We ran r2SCAN+D3(BJ) on triclinic ordered Hf2Ta0.5Nb0.5Se3Te3 (space group P1, no. 1) and found that its density is 7.607 g/cm³, its mean distance to the nearest neighbour is 2.690 Å, its lattice constant a is 7.518 Å, its lattice constant b is 7.596 Å, its lattice constant c is 9.967 Å and its mean distance from Ta to its 6 nearest neighbours is 2.706 Å.

When a substitutional platinum atom (Pt_Fe) in fcc iron (1 out of 27) is calculated with r2SCAN, the lattice constant a is 3.668 Å, the mean distance from the doped site to its 12 nearest neighbours is 2.625 Å and the change in volume per atom is 1.256 %.

When a neutral yttrium vacancy (V_Y) in AuCu3-type YTl3 (thallium-rich, 32 atoms/cell) is calculated with r2SCAN, the formation energy is 0.9 eV.

When the (11-20) facet of hexagonal Mg2InN (space group P63/mmc, no. 194) (8.0-Å-thick slab) is calculated with PBEsol, the surface energy is 1.2 J/m2.

When lithium at the magnesium position (Li_Mg) in cubic MgScZnIn (space group F-43m, no. 216) (1 out of 8) is calculated with r2SCAN+SOC, the substitution energy is -0.4 eV.

When niobium at the aluminum position (Nb_Al) in hexagonal silver aluminum oxide (space group P63/mmc, no. 194) (1 out of 8) is calculated with DSH (remark: doubtful), the calculated widest gap near the Fermi level is 1.688 eV. In the lab, undoped AgAlO2 (β, cristobalite type) shows a band gap of 2.95 eV.

We ran BLYP on the (11-20) facet of AlB2-type tantalum diboride (space group P6/mmm, no. 191) (4.6-Å-thick slab) (remark: doubtful) and found that its work function is 4.9 eV. Measurements on TaB2 (P6/mmm) find a work function of 4.09 eV (298 K).

When a neutral In vacancy (4-fold site) in CuBiIn4Se8 (space group R3m) (28-atom cell, from the pure elements) is calculated with LDA (remark: doubtful: it includes the strain energy of another functional's geometry), the formation energy is 2.8 eV.

We ran HSE06 on the (010) facet of monoclinic ordered InAs0.2Sb0.8 (space group Cm, no. 8) (4.6-Å-thick slab) and found that its ionization energy is 5.2 eV.

We ran r2SCAN on cubic MgRuNiGa (space group F-43m, no. 216) and found that its lattice constant a is 5.959 Å, its density is 7.965 g/cm³, its mean distance to the nearest neighbour is 2.581 Å and its shortest distance between two atoms is 2.581 Å.

When a neutral Bi interstitial in Ir2BiO6 (space group P-31m) (27-atom cell, from the pure elements) is calculated with PBEsol (remark: not the ground state; doubtful), the formation energy is 2.2 eV.

When the (001) facet of monoclinic AgCu4 (space group C2/m, no. 12) (8.2-Å-thick slab) is calculated with r2SCAN+D3(BJ)-ATM (remark: doubtful), the density of states within about 0.2 eV of the Fermi level is 0.346 states/eV per atom.

When aluminum at the germanium position (Al_Ge) in monoclinic scandium monogermanide (space group C2/c, no. 15) (1 out of 14) is calculated with HSE06, the density of states within about 0.4 eV of the Fermi level is 0.392 states/eV per atom.

When Hf2ZrNbS8 (space group Pm) is calculated with HSE06+D3(BJ), the density of states within about 0.4 eV of the Fermi level is 0.232 states/eV per atom.

We ran HSE12s on oxygen at the selenium position (O_Se) in monoclinic Ga2SSeTe (space group Cm, no. 8) (1 out of 6) and found that its calculated widest gap near the Fermi level is 1.661 eV and its calculated gap between filled and empty levels is 1.661 eV.

We ran HSE06 on the (010) facet of monoclinic Tl5BiTe4 (space group C2/m, no. 12) (9.0-Å-thick slab) and found that its mean distance to the nearest neighbour is 3.108 Å, its distance between the film's outermost nuclei is 7.488 Å and its shortest distance between two atoms is 2.874 Å.

We ran PBEsol+D3 on monoclinic Bi2Sb3GaTe9 (space group Cm, no. 8) and found that its density of states within about 0.4 eV of the Fermi level is 0.181 states/eV per atom.

When the (100) facet of tetragonal ScZrBi (space group P4/nmm, no. 129) (10.6-Å-thick slab) is calculated with r2SCAN+SOC, the calculated band gap is 0.0 eV.

We ran r2SCAN+D3(BJ) on tellurium at the selenium position (Te_Se) in tetragonal V2Se (space group P4/nmm, no. 129) (1 out of 8) and found that its lattice constant a is 3.139 Å, its lattice constant c is 9.662 Å, its mean distance from the doped site to its 5 nearest neighbours is 2.725 Å and its change in volume per atom is 2.577 %.

We ran PBEsol on hexagonal MgCu6Zn6 (space group P6/mmm, no. 191) and found that its bulk modulus is 115 GPa.

When neutral hafnium on the zirconium site (Hf_Zr) in rhombohedral Hf4ZrC4N (space group R3m, no. 160) (40-atom cell, chemical potentials of the pure elements) is calculated with PBEsol, the formation energy is -0.1 eV.

When Ta2C (space group Pnma) is calculated with r2SCAN, the calculated band gap is 0.0 eV. In the lab, Ta2C (hexagonal) shows a band gap of 0 eV (metallic, no gap).

When monoclinic Li3AlGa2S6 (space group Cm, no. 8) is calculated with LDA, the energy of mixing from LiAlS2 and LiGaS2 in the R3m structure is 0.662 meV/atom.

When a neutral tin vacancy (V_Sn) (next to 5 S and 1 Se) in monoclinic ordered SnPtS2.5Se1.5 (space group Pm, no. 6) (24-atom supercell) is calculated with HSE06+D3(BJ), the calculated widest gap near the Fermi level is 0.590 eV and the calculated gap between filled and empty levels is 0.286 eV.

We ran r2SCAN+rVV10 on the (110) surface of V2Cr2GaSe8 (space group Imm2) (5.0 Å film) (remark: doubtful: it includes the strain energy of another functional's geometry) and found that its surface energy is 0.5 J/m2.

When trigonal TaPtS2Se2 (space group P3m1, no. 156) is calculated with rVV10, the density of states within about 0.4 eV of the Fermi level is 0.336 states/eV per atom.

We ran PBEsol on a (100) thin film of Au2InSn (film thickness ca. 8 Å, Miller–Bravais indices {11-20} in the hexagonal parent, Sb substitution at the outermost In positions) and found that its mean distance to the nearest neighbour is 2.792 Å, its height between the outermost atoms is 6.797 Å and its distance from a replaced site to the nearest atom of the rest of the film is 2.792 Å.

When germanium at the phosphorus position (Ge_P) (next to 4 In) in tetragonal In5GaP4As2 (space group P-4m2, no. 115) (1 out of 8) is calculated with LDA, the calculated gap between filled and empty levels is 0.000 eV.

We ran HSE06 on monoclinic AgCdGaTe3 (space group Cc, no. 9) and found that its calculated band gap is 0.8 eV.

When neutral iron on the gallium site (Fe_Ga) in tetragonal ScFe4Ga4Al4 (space group I4/mmm, no. 139) (26-atom supercell) is calculated with HISS, the density of states within about 0.4 eV of the Fermi level is 0.260 states/eV per atom, the spin polarisation near the Fermi level is -20.12 %, the net spin moment of the cell is 22.29 μB and the largest spin moment on one atom is 3.089 μB.

We ran HSE06 on the (0001) facet of rhombohedral W3Te4 (space group R-3, no. 148) (7.8-Å-thick slab) and found that its calculated band gap is 0.3 eV.

When the (110) facet of monoclinic TaMo10 (space group C2/m, no. 12) (8.3-Å-thick slab) is calculated with rev-vdW-DF2 (remark: doubtful: it includes the strain energy of another functional's geometry), the surface energy is 3.5 J/m2.